Calculations on vacancy-mediated Zr diffusion in trinickel silicide (space group Pm-3m, No. 221) (on the Ni sublattice, in a pair with one Ni vacancy) with RPBE on r2SCAN geometries (remark: not checked against measurements) yield a solute–vacancy binding enthalpy at 0 K (positive when the pair is bound) of 0.62 eV. Calculations on the band of the Si-O stretch of OH bonded to Si (mixed with the bend of OH bonded to Si; motion of the slab's own bonds; the highest in wavenumber of 3 such; one mode per cell) at the reacting site after the step O-H* + SiMe3Cl → O-SiMe3* + HCl on amorphous SiO2 with 4.1 OH per nm² (1.5 nm² cell) with PBEsol (remark: such values missed their lab check in r2SCAN+rVV10; one small patch, and a learned potential made the glass; the product may have lower forms) yield a harmonic frequency ω of 1059 1/cm. Calculations on the ligand transfer F* + AlCl(CH3)2 → Cl* + AlF(CH3)2, which hands Cl to a top Al atom (originally bonded to 5 F) on α-AlF3, (11-20) surface (simulation cell with a 1.39 nm² cross-section parallel to the surface) with transition-state theory on HSE06-D3(BJ)//r2SCAN+rVV10 (remark: r2SCAN+rVV10 missed its lab check on barriers; a higher saddle may lie on the way; a lower path may exist; the products lie above the transition state) yield a common logarithm of the elementary-step rate constant in s⁻¹ at 150 °C, referenced to the adsorbed state of 10.2, a common logarithm of the elementary-step rate constant in s⁻¹ at 250 °C, referenced to the adsorbed state of 10.6 and a common logarithm of the elementary-step rate constant in s⁻¹ at 350 °C, referenced to the adsorbed state of 10.8. With HSE06-D3(BJ)//r2SCAN+rVV10 with a ωB97M-V cluster correction, we obtain for the reaction N-Al(NH2)(OiPr)* + NH3 → N-Al(NH2)2* + iPrOH (co-reactant's ligand exchange; following N-H* + AlMe2(OiPr) → N-AlMe(OiPr)* + CH4 and then N-AlMe(OiPr)* + NH3 → N-Al(NH2)(OiPr)* + CH4; the grafted Al is bonded to one N and two NH2 of the surface) on β-Si3N4(0001) with 6.0 NH2 and 6.0 NH per nm² (1.50 nm² cell) (remark: r2SCAN+rVV10 missed its lab check on barriers) a barrier height measured from the separated reactants of 1.12 eV and an E(TS) − E(adsorbed products) of 0.77 eV. Calculations on ZrO2 (polar orthorhombic, No. 29) doped with Mg and Ta on 6.25% and 12.5% of the cation sites respectively (fully relaxed, single Zr26Ta4Mg2O64 SQS) with r2SCAN (remark: not checked against measurements) yield a tr(ε∞)/3 of 5.02. Calculations on Sn on Ga's site with added H near the interface of amorphous SiO2 on β-Ga2O3(-201) (site 2.6 Å deep in the β-Ga2O3 layer from interface 1) with HISS (remark: one site in one model; not checked against measurements) yield a binding energy (positive if bound) relative to a free H atom (Fermi level at the VBM of β-Ga2O3) of 5.64 eV and a binding energy (positive if bound) relative to a free H atom (Fermi level at mid-gap of β-Ga2O3) of 2.97 eV. Calculations on Au on Ce's site in ceria (CeO2) (space group Fm-3m) with r2SCAN with HSE06 band edges yield a highest thermodynamically stable charge state of 1 e. With HISS, we obtain for Tc on Al's site in wurtzite AlN (space group P63mc) (net spin 5 μB at charge -1 and 4 μB at charge -2) a mass-weighted structural difference ΔQ = (Σ mi ΔR_i²)^½ between charge states -1 and -2 of 2.66 amu^½ Å and a maximum displacement of any atom between the q = -1 and q = -2 geometries of 0.24 Å. With r2SCAN ΔSCF on r2SCAN+rVV10 geometries, we obtain for a C atom (bonded to 3 H and C; one of 8 alike) of intact adsorbed Ta(NtBu)(NEt2)3 on clean C54 TiSi2(001) surface (0.64 nm⁻² coverage) (remark: its lab check passed, but had no case like this; the thin slab distorts; the surface is metastable, as it has a lower form; partly dissociated, with a bond stretched by over 18%; at best metastable, as a reacted form is lower; a bond of the surface opens; the hole is probably overscreened in this small cell; a charge-transfer final state, so the main line may lie higher) a C 1s core-level binding energy relative to EF (calibrated against one experimental peak) of 285.58 eV. Calculations on gaseous InOCl (name: chlorooxoindium) with binary-encounter-Bethe (BEB) theory on Hartree-Fock orbitals with an ωB97M-V threshold (remark: this method missed its lab check) yield a maximum total EI cross section of 8.86 Å². With r2SCAN, we obtain for vacancy-mediated Ta diffusion in Mo3Al (space group Pm-3n, No. 223) (substitutional on the Mo site, paired with a Mo vacancy, chemical potentials limited by the elemental phases or spontaneous vacancy formation, competing compounds neglected) (remark: this method missed its lab check; an upper bound; diffusion in real samples may be far faster) an activation energy of diffusion with equilibrium vacancies, Mo-rich of 6.91 eV and an activation energy of diffusion with equilibrium vacancies, Al-rich of 6.57 eV. With harmonic transition-state theory on r2SCAN+rVV10//rev-vdW-DF2, we obtain for Hf(NH)F4* → Hf(NH)F3* + F* on Hf/N-terminated HfN(100) (remark: the same calculation in rev-vdW-DF2 missed its lab check on barriers) a log10(k1/s⁻¹), forward step, T = 200 °C of -1.9, a log10(k1/s⁻¹), forward step, T = 300 °C of 0.7, a log10(k1/s⁻¹), forward step, T = 400 °C of 2.5 and a common logarithm of the rate constant of the back reaction in s⁻¹ per site, at 300 °C and unit coverages of 4.9. With optB88-vdW//rev-vdW-DF2, we obtain for the reaction MoH(Cp)* → Mo(Cp)* + H* on Si-terminated Mo5Si3(110) (remark: this method puts whole depositions too far uphill) a reaction energy with each species adsorbed separately of -0.09 eV. With r2SCAN+rVV10, we obtain for polar orthorhombic (Pca21) Hf0.5Zr0.5O2 with Al on 6.25% of the cation sites, Ti on 3.12% of the cation sites and compensating vacancies on 1.56% of the O sites (stress-free, one quasi-random Zr15Hf14Al2TiO63 cell) a mass density of 7.792 g/cm3 and an effective polar phonon frequency of 285 1/cm. With harmonic transition-state theory on optB88-vdW//rev-vdW-DF2, we obtain for CH2C(C)CC* → CHC(C)CC* + H* on Al/Ru-terminated RuAl(110) (remark: the same calculation in rev-vdW-DF2 missed its lab check on barriers) a log10(k1/s⁻¹), forward step, T = 200 °C of 2.2, a log10(k1/s⁻¹), forward step, T = 300 °C of 4.0, a log10(k1/s⁻¹), forward step, T = 400 °C of 5.4 and a common logarithm of the rate constant of the back reaction in s⁻¹ per site, at 300 °C and unit coverages of 9.3. Calculations on the band of the umbrella of CH3 bonded to N (4 modes per cell) at the reacting site after the step Hf(NEtMe)4 → Hf(NEtMe)3* + NEtMe* on clean germanium (100) surface with p(2×2) dimer buckling (cell covering 1.3 square nanometres) with PBEsol (remark: not checked against measurements; another conformer than in r2SCAN+rVV10; the product may have lower forms) yield an IR intensity per cell with the field normal to the surface of 6.2 km/mol. Calculations on Si-N bond breaking by aqueous N(CH3)4⁺/OH⁻ etchant in the Si nitride model cluster Si(NHSiH3)(OH)2-NHSiH3 (associative reaction path, 1 M etchant as a preformed complex, 3 added explicit waters) with B3LYP-D4/C-PCM (remark: this method missed its lab check; ωB97M-V's Si-N barriers are far below those from measured etch rates) yield a ΔG at 25 °C from the lower to the upper of the two points defining the ωB97M-V barrier of 80.5 kJ/mol. With TASK on r2SCAN geometries, we obtain for P-doped AlN (P63mc, 2.78% of N sites substituted, 1.3×10²¹ cm⁻³) (periodic neutral impurities, r2SCAN lattice of the undoped host, spin-orbit coupling neglected) (remark: not checked against measurements; the valence band edge is ill-defined) a calculated in-gap impurity band centroid above the valence band edge of 0.54 eV, a calculated low-energy edge of the impurity band in the forbidden gap, measured from the VB top of 0.21 eV, a calculated in-gap impurity band top (VBM = 0) of 0.80 eV, a fractional occupation of the impurity band in the band gap of 100 %, a P-projected weight of the in-gap impurity band of 37 % and a weight of the in-gap impurity band on the neighbors of P of 13 %. Calculations on an O vacancy with added N near the interface of amorphous SiO2 on amorphous InGaZnO4 (model 2) (0.5 Å into the amorphous SiO2 from interface 2) with HISS (remark: one site in one model; the passivant doesn't stay bonded at the defect; includes a wider rearrangement of the stack; an unsure charge correction; the same calculation in HSE06 missed its lab check) yield a trap energy ET − EV for the +5/+4 transition, with respect to the a-InGaZnO4 valence band of 0.73 eV. With r2SCAN+rVV10, we obtain for an isolated Co adatom on Cu(100) with 25% Bi in the top layer (remark: the added element's arrangement is assumed) a d_min(adatom–Cu) at the saddle point of the lowest-energy hopping path of 2.30 Å, a hTS of the easiest hop (zero at the clean surface's outermost atom) of 1.21 Å, a net Bader charge at the saddle point of the lowest-energy hopping path of 0.17 e and an abs(μ_spin) on the adatom (Hirshfeld, easiest-hop saddle) of 2.09 Bohr magnetons. Calculations on WO2Cl2 adsorbed on the O-precovered (12.9 nm⁻²), Si-terminated (112) surface of tetragonal WSi2 (1.24 nm² of surface per periodic cell) with rev-vdW-DF2 (remark: the surface itself rearranges; an adsorbed state may be short-lived; it may split as it lands; may include a further rebuilding of the surface) yield a shortest O–Si bond length between adsorbate and surface of 1.79 Å, an intra-adsorbate W–Cl bond length of 2.23 Å and a maximum W–O bond distance in the adsorbate of 1.80 Å. Calculations on the gas-phase protolysis Rh(CH2CHCH2)3 + CH3C(O)OH → Rh(CH2CHCH2)2(CH3C(O)O) + CH3CHCH2 with r2SCAN-D4//ωB97X-D3(BJ) (remark: the same calculation in ωB97M-V missed its lab check on transition metals' reaction enthalpies) yield a molar reaction enthalpy ΔrH at T = 298 K of -46.1 kJ/mol. With r2SCAN+rVV10, we obtain for the ligand transfer F* + AlH(CH3)2 → H* + AlF(CH3)2, which hands H to a top Hf atom (originally bonded to 6 F) on HfF4(100) (1.52 nm² cell) an interatomic H-Hf distance in the activated complex (bond made by the reaction) of 1.86 Å, an interatomic Al-F distance in the activated complex (bond made by the reaction) of 1.78 Å, an Al-H separation at the saddle point (bond broken in the reaction) of 2.50 Å, a F-Hf separation at the saddle point (bond broken in the reaction) of 2.12 Å and a lower bound on the magnitude of the transition-state imaginary frequency of 132 1/cm. With HSE06 on r2SCAN geometries, we obtain for an In atom (neighbours O at 2.09, 2.11, 2.16 and 2.28 Å; nearest metal Ga at 2.81 Å; 3.17 Å from the defect) with the most spin in its sphere at an O vacancy (charge +1; the missing O was bonded to 2 In, 1 Ga and 1 Zn; nearest metals Ga at 2.2 Å, Zn at 2.2 Å, In at 2.4 Å, In at 2.7 Å and In at 3.2 Å) in amorphous InGaZnO_x (In/Ga/Zn molar ratio 2/1/1) (remark: not checked against measurements; a learned potential made the glass; this method's Ga and In couplings were 30 to 70% too small in two measured radicals; the isotropic part lacks core polarization; this form is never the stable one in HSE06) an isotropic hyperfine constant A_iso of ¹¹⁵In of 4059 MHz, a ¹¹⁵In hyperfine coupling tensor principal component (smallest in magnitude) of 3974 MHz, a ¹¹⁵In hyperfine interaction along the principal axis of second-strongest coupling of 3982 MHz and a principal value of A(¹¹⁵In) with the largest magnitude of 4219 MHz.